formula & system & functional & remark & energy of the conduction valley at 0.21 of the way from Γ to Z relative to the band edge in the undoped host [eV] & variation with doping of E$_{c}$ − E$_{CBM}$ for the valley at 0.21 of the way from Γ to Z [eV] & energy of the R-point conduction-band valley above the conduction-band minimum (undoped host) [eV] & Δ energy of the R conduction valley above the CBM, doped vs. undoped [eV] \\
\hline
heavily Mg-doped InAlP$_{2}$ (P-4m2) with 6.25% substitution on the In sublattice (6.8×10²⁰ cm⁻³) & ordered alloy, periodic array of neutral dopants, at the undoped r2SCAN lattice, no spin-orbit coupling & HSE06 on r²SCAN geometries & not checked against measurements & 0.135 & -0.003 & 0.323 & 0.028 \\
InAlP$_{2}$(P-4m2):C_P 1.56%, 3.4×10²⁰ cm⁻³ & ordered alloy, periodic array of neutral dopants, at the undoped r2SCAN lattice, no spin-orbit coupling & DFT (r2SCAN) & not checked against measurements & 0.134 & -0.018 & 0.267 & -0.017 \\